Calculated properties

Q: What does TASK on r2SCAN geometries give for Br-doped cubic ZnS (F-43m) with 3.12% of the S sites substituted (8.0×10²⁰ cm⁻³) (periodic array of neutral dopants, at the undoped r2SCAN lattice, no spin-orbit coupling) (remark: the same calculation in HSE06 missed its lab check)?
A: The calculated bandgap shift upon doping, measured between the host-like band edges is -0.055 eV.

Task: estimate the TASK on r2SCAN+rVV10 geometries result for 2H-WSe2 (P63/mmc) with Re on 3.12% of the W sites (5.0×10²⁰ cm⁻³) (bulk layered crystal, periodic array of neutral dopants, at the undoped r2SCAN+rVV10 lattice, site symmetry mm2, no spin-orbit coupling) (remark: not checked against measurements; another form is close in energy, and other methods may prefer it; other states lie between the host-like edges).
Answer: calculated bandgap shift upon doping, measured between the host-like band edges 0.000 eV

Task: estimate the TASK on r2SCAN geometries result for Tl-doped InGaZnO4 (R3m, 6.25% of Zn sites, 7.7×10²⁰ cm⁻³) (crystal with Ga and Zn in separate layers, periodic array of neutral dopants, at the undoped r2SCAN lattice, no spin-orbit coupling) (remark: the same calculation in HSE06 missed its lab check; its carriers are neither clearly free nor bound).
Answer: calculated bandgap shift upon doping, measured between the host-like band edges -0.243 eV

Task: estimate the LAK on r2SCAN geometries result for InSb (F-43m) with N on 3.12% of the Sb sites (4.5×10²⁰ cm⁻³) (periodic array of neutral dopants, at the undoped r2SCAN+rVV10 lattice, no spin-orbit coupling) (remark: the same calculation in HSE06 missed its lab check; the doped cell's gap is inverted; the doped cell is a semimetal).
Answer: calculated bandgap shift upon doping, measured between the host-like band edges -0.551 eV

Q: What does LAK on r2SCAN geometries give for Si3Ge (P-4m2) with Tl on 2.08% of the Si sites (7.5×10²⁰ cm⁻³) (ordered alloy, periodic array of neutral dopants, site beside 2 Si and 2 Ge, at the undoped r2SCAN lattice, site symmetry mm2, no spin-orbit coupling) (remark: the same calculation in HSE06 missed its lab check; another form is close in energy, and other methods may prefer it)?
A: The calculated bandgap shift upon doping, measured between the host-like band edges is -0.172 eV.

Q: What does LAK on r2SCAN geometries give for AlP (F-43m) with C on 1.56% of the P sites (3.8×10²⁰ cm⁻³) (periodic array of neutral dopants, at the undoped r2SCAN lattice, no spin-orbit coupling) (remark: the same calculation in HSE06 missed its lab check)?
A: The calculated bandgap shift upon doping, measured between the host-like band edges is -0.011 eV.

Task: estimate the TASK on r2SCAN geometries result for 4H-SiC:Te (P63mc, 0.781% of C sites, [Te] = 3.8×10²⁰ cm⁻³) (periodic array of neutral dopants, site beside 4 Si (hexagonal), at the undoped r2SCAN lattice, site symmetry m, no spin-orbit coupling) (remark: not checked against measurements; another form is close in energy, and other methods may prefer it; other states lie between the host-like edges).
Answer: calculated bandgap shift upon doping, measured between the host-like band edges 0.013 eV

Task: estimate the LAK on r2SCAN geometries result for hydrogen-doped anatase TiO2 (I41/amd), 1.56% O-site substitution, 9.1×10²⁰ cm⁻³ (periodic array of neutral dopants, at the undoped r2SCAN lattice, no spin-orbit coupling) (remark: the same calculation in HSE06 missed its lab check).
Answer: calculated bandgap shift upon doping, measured between the host-like band edges 0.083 eV

Q: What does DFT (r2SCAN) give for I-doped ZnTe (F-43m, 2.8×10²⁰ cm⁻³, 1.56% of Te sites substituted) (periodic array of neutral dopants, at the undoped r2SCAN+rVV10 lattice, no spin-orbit coupling) (remark: the same calculation in HSE06 missed its lab check)?
A: The calculated bandgap shift upon doping, measured between the host-like band edges is -0.014 eV.

Q: What does TASK on r2SCAN geometries give for heavily Re-doped In2O3 (Ia-3) with 3.12% substitution on the In sublattice (9.5×10²⁰ cm⁻³) (periodic array of neutral dopants, site beside 6 O, at the undoped r2SCAN lattice, site symmetry -3, no spin-orbit coupling) (remark: the same calculation in HSE06 missed its lab check)?
A: The calculated bandgap shift upon doping, measured between the host-like band edges is 0.037 eV.

Task: estimate the TASK on r2SCAN geometries result for Nb-doped InGaZnO4 (R3m, 4% of Ga sites, 4.9×10²⁰ cm⁻³) (crystal with Ga and Zn in separate layers, periodic array of neutral dopants, at the undoped r2SCAN lattice, site symmetry m, no spin-orbit coupling) (remark: the same calculation in HSE06 missed its lab check).
Answer: calculated bandgap shift upon doping, measured between the host-like band edges -0.003 eV

Q: What does DFT (r2SCAN) give for InGaZnO4 (R3m) with S on 2.78% of the O sites (1.4×10²¹ cm⁻³) (crystal with Ga and Zn in separate layers, periodic array of neutral dopants, site beside 1 Ga and 3 Zn, at the undoped r2SCAN lattice, site symmetry m, no spin-orbit coupling) (remark: the same calculation in HSE06 missed its lab check; another form is close in energy, and other methods may prefer it)?
A: The calculated bandgap shift upon doping, measured between the host-like band edges is -0.176 eV.

Task: estimate the TASK on r2SCAN geometries result for Mg-doped GaSb (F-43m, 5.5×10²⁰ cm⁻³, 3.12% of Ga sites substituted) (periodic array of neutral dopants, at the undoped r2SCAN+rVV10 lattice, no spin-orbit coupling) (remark: the same calculation in HSE06 missed its lab check).
Answer: calculated bandgap shift upon doping, measured between the host-like band edges 0.036 eV

Q: What does DFT (r2SCAN) give for α-phase Ga2O3 (R-3c) where Ta occupies 1.56% of the Ga sites, dopant density 6.5 × 10²⁰ cm⁻³ (periodic array of neutral dopants, at the undoped r2SCAN lattice, site symmetry 1, no spin-orbit coupling) (remark: the same calculation in HSE06 missed its lab check; another form is close in energy, and other methods may prefer it)?
A: The calculated bandgap shift upon doping, measured between the host-like band edges is 0.044 eV.

Task: estimate the DFT (r2SCAN) result for Zn2SnO4 (P4122) with Al on 6.25% of the Zn sites (1.5×10²¹ cm⁻³) (periodic array of neutral dopants, site beside 6 O, at the undoped r2SCAN lattice, site symmetry 2, no spin-orbit coupling) (remark: the same calculation in HSE06 missed its lab check).
Answer: calculated bandgap shift upon doping, measured between the host-like band edges -0.002 eV

Task: estimate the LAK on r2SCAN geometries result for Mg-doped AlSb (F-43m, 2.7×10²⁰ cm⁻³, 1.56% of Al sites substituted) (periodic array of neutral dopants, at the undoped r2SCAN+rVV10 lattice, no spin-orbit coupling) (remark: the same calculation in HSE06 missed its lab check).
Answer: calculated bandgap shift upon doping, measured between the host-like band edges -0.026 eV

Task: estimate the DFT (r2SCAN) result for heavily Se-doped Si3Ge (P-4m2) with 2.08% substitution on the Si sublattice (7.5×10²⁰ cm⁻³) (ordered alloy, periodic array of neutral dopants, site beside 2 Si and 2 Ge, at the undoped r2SCAN lattice, site symmetry mm2, no spin-orbit coupling) (remark: not checked against measurements; another form is close in energy, and other methods may prefer it; its carriers are neither clearly free nor bound).
Answer: calculated bandgap shift upon doping, measured between the host-like band edges 0.047 eV

Task: estimate the DFT (r2SCAN) result for F-43m BP with [Te_P] = 1.3×10²¹ cm⁻³ (3.12% of P sites) (periodic array of neutral dopants, at the undoped r2SCAN lattice, no spin-orbit coupling) (remark: the same calculation in HSE06 missed its lab check).
Answer: calculated bandgap shift upon doping, measured between the host-like band edges -0.050 eV

Task: estimate the TASK on r2SCAN geometries result for heavily Sb-doped diamond (Fd-3m, doping concentration 5.5 × 10²¹ cm⁻³, 3.12% of C lattice sites) (periodic array of neutral dopants, at the undoped r2SCAN lattice, no spin-orbit coupling) (remark: the same calculation in HSE06 missed its lab check).
Answer: calculated bandgap shift upon doping, measured between the host-like band edges -0.538 eV

Task: estimate the LAK on r2SCAN geometries result for heavily Sn-doped Si3Ge (P-4m2) with 1.04% substitution on the Si sublattice (3.8×10²⁰ cm⁻³) (ordered alloy, periodic array of neutral dopants, site beside 2 Si and 2 Ge, at the undoped r2SCAN lattice, site symmetry mm2, no spin-orbit coupling) (remark: the same calculation in HSE06 missed its lab check; another form is close in energy, and other methods may prefer it).
Answer: calculated bandgap shift upon doping, measured between the host-like band edges -0.025 eV

Task: estimate the DFT (r2SCAN) result for Cd-doped GaSb (F-43m, 2.7×10²⁰ cm⁻³, 1.56% of Ga sites substituted) (periodic array of neutral dopants, at the undoped r2SCAN+rVV10 lattice, no spin-orbit coupling) (remark: the same calculation in HSE06 missed its lab check).
Answer: calculated bandgap shift upon doping, measured between the host-like band edges -0.027 eV

Q: What does HSE06 on r2SCAN geometries give for the P63mc phase of AlN incorporating 3.0×10²¹ S atoms per cm³ in place of 6.25% of its N atoms (periodic array of neutral dopants, at the undoped r2SCAN lattice, no spin-orbit coupling) (remark: not checked against measurements; other states lie between the host-like edges)?
A: The calculated bandgap shift upon doping, measured between the host-like band edges is 0.015 eV and the calculated energy gap between the highest occupied and lowest unoccupied bands of the doped cell on the k-point mesh is 1.454 eV.

Q: What does LAK on r2SCAN geometries give for GaAs (F-43m) with Hg on 3.12% of the Ga sites (6.9×10²⁰ cm⁻³) (periodic array of neutral dopants, at the undoped r2SCAN lattice, no spin-orbit coupling) (remark: the same calculation in HSE06 missed its lab check)?
A: The calculated bandgap shift upon doping, measured between the host-like band edges is -0.137 eV.

Task: estimate the LAK on r2SCAN geometries result for Zn2SnO4 (P4122) with Si on 12.5% of the Sn sites (1.5×10²¹ cm⁻³) (periodic array of neutral dopants, at the undoped r2SCAN lattice, no spin-orbit coupling) (remark: the same calculation in HSE06 missed its lab check; other states lie between the host-like edges).
Answer: calculated bandgap shift upon doping, measured between the host-like band edges -0.015 eV

Task: estimate the LAK on r2SCAN geometries result for SnO2 (tetragonal, P42/mnm) with 1.04% Br occupancy of the O site (5.7×10²⁰ cm⁻³) (periodic array of neutral dopants, at the undoped r2SCAN lattice, site symmetry mm2, no spin-orbit coupling) (remark: the same calculation in HSE06 missed its lab check; another form is close in energy, and other methods may prefer it).
Answer: calculated bandgap shift upon doping, measured between the host-like band edges -0.007 eV

Task: estimate the DFT (r2SCAN) result for InGaZnO4 (R3m) with F on 1% of the O sites (4.9×10²⁰ cm⁻³) (crystal with Ga and Zn in separate layers, periodic array of neutral dopants, site beside 1 Ga and 3 Zn, at the undoped r2SCAN lattice, site symmetry 3m, no spin-orbit coupling) (remark: the same calculation in HSE06 missed its lab check; another form is close in energy, and other methods may prefer it).
Answer: calculated bandgap shift upon doping, measured between the host-like band edges -0.006 eV

Task: estimate the DFT (r2SCAN) result for rutile GeO2 (P42/mnm) doped with Sb on 6.25% of the Ge sites (2.2×10²¹ cm⁻³) (periodic array of neutral dopants, at the undoped r2SCAN lattice, no spin-orbit coupling) (remark: the same calculation in HSE06 missed its lab check).
Answer: calculated bandgap shift upon doping, measured between the host-like band edges -0.062 eV

Q: What does HSE06 on r2SCAN geometries give for Zn-doped AlP (F-43m, 7.6×10²⁰ cm⁻³, 3.12% of Al sites substituted) (periodic array of neutral dopants, at the undoped r2SCAN lattice, no spin-orbit coupling) (remark: this method missed its lab check)?
A: The calculated bandgap shift upon doping, measured between the host-like band edges is -0.073 eV.

Task: estimate the TASK on r2SCAN geometries result for the P63mc phase of ZnO incorporating 2.6×10²¹ Ti atoms per cm³ in place of 6.25% of its Zn atoms (periodic array of neutral dopants, at the undoped r2SCAN lattice, site symmetry m, no spin-orbit coupling) (remark: the same calculation in HSE06 missed its lab check; another form is close in energy, and other methods may prefer it).
Answer: calculated bandgap shift upon doping, measured between the host-like band edges -0.042 eV

Q: What does DFT (r2SCAN) give for Al-doped CdTe (F-43m, 4.5×10²⁰ cm⁻³, 3.12% of Cd sites substituted) (periodic array of neutral dopants, at the undoped r2SCAN+rVV10 lattice, no spin-orbit coupling) (remark: the same calculation in HSE06 missed its lab check)?
A: The calculated bandgap shift upon doping, measured between the host-like band edges is -0.020 eV.

Task: estimate the HSE06 on r2SCAN geometries result for diamond (Fd-3m) with Bi on 1.56% of the C sites (2.8×10²¹ cm⁻³) (periodic array of neutral dopants, at the undoped r2SCAN lattice, no spin-orbit coupling) (remark: this method missed its lab check).
Answer: calculated bandgap shift upon doping, measured between the host-like band edges -0.593 eV

Q: What does LAK on r2SCAN geometries give for α-Ga2O3 (R-3c) with Ge on 3.12% of the Ga sites (1.3×10²¹ cm⁻³) (periodic array of neutral dopants, at the undoped r2SCAN lattice, no spin-orbit coupling) (remark: the same calculation in HSE06 missed its lab check)?
A: The calculated bandgap shift upon doping, measured between the host-like band edges is -0.099 eV.